First-principles data

r2SCAN+rVV10 gives LaScAl2O6 [Imm2] a hole mass (harmonic mean over directions) of 1.125 m_e.
PBE+D3(BJ) gives B4N3P [No. 187] a hole mass (harmonic mean over directions) of 0.068 m_e, a shear modulus (Hill average) of 60.77 GPa, a Young's modulus (Hill average) of 153.3 GPa, an elastic constant C11 of 618.4 GPa and an elastic constant C12 of 213.4 GPa.
r2SCAN meta-GGA gives InGa2Al3N6 [No. 8] (-0.5% [001] uniaxial strain) a hole mass (harmonic mean over directions) of 0.775 m_e, an energy relative to the unstrained cell of 0.330 meV/atom and a uniaxial stress, positive in tension of -1.648 GPa.
GGA-PBEsol predicts that ordered Ga0.5Al0.5Sb [No. 160] (remark: doubtful: the gap is so narrow that the bands may be inverted) has a hole mass (harmonic mean over directions) of 0.225 m_e.
DFT-LDA predicts that ordered PbS0.125Se0.5Te0.375 [No. 6] has a hole mass (harmonic mean over directions) of 0.131 m_e.
GGA-PBEsol gives ordered Ga0.5Al0.5N [No. 6] ((010) plane strained biaxially by -2.4%) a hole mass (harmonic mean over directions) of 0.634 m_e, an energy relative to the unstrained cell of 15.56 meV/atom and a mean in-plane stress, positive in tension of -9.383 GPa.
r2SCAN meta-GGA gives trigonal K1.5Na0.5CrO4 (+1% [0001] uniaxial strain) (remark: doubtful) a hole mass (harmonic mean over directions) of 4.017 m_e.
WC predicts that HfSiC2 [No. 156] ((0001) plane strained biaxially by -3%) (remark: doubtful) has a hole mass (harmonic mean over directions) of 1.472 m_e.